{"formula": "CdSnSSe", "sg": "Pmm2", "case": "at 2 GPa", "xc": "OFR2", "N(E) within ~0.2 eV of EF [states/eV per atom]": 0.230}
{"formula": "Ni (nickel)", "xc": "LDA", "N(E) within ~0.2 eV of EF [states/eV per atom]": 1.635, "mean Fermi velocity ⟨vF⟩ [10⁵ m/s]": 2.885, "spin polarisation near the Fermi level [%]": -78.95, "largest atomic spin magnetic moment [Bohr magnetons]": 0.625, "measured": "ordered moment = 0.6 μB (fcc, for Ni, 0 K, neutron diffraction)"}